DFT results

Calculations on YNiHgGe2 in I-4m2, #119 with r2SCAN-L yield a cell volume per atom of 19 Å³ per atom. With HLE17, we obtain for Ti2SnS3Se3 in P3m1 a theoretical bandgap of 0.0 eV. With HISS, we obtain for Cd4SnS3Se2 in Imm2, #44 a theoretical bandgap of 0.0 eV. With HSE06, we obtain for VCo3Al2 in P4/mmm, #123 ([001] axis strained uniaxially by -1.2%) a density of electronic states g(E) within roughly 0.2 eV on either side of the Fermi level of 0.288 states/eV per atom, a spin polarization ratio near the Fermi energy of 32.26 % and a maximum local spin moment of 1.526 μ_B.